1. Pt2Si in I4/mmm, (001) surface: DFT-r2SCAN surface energy 1.53 J/m2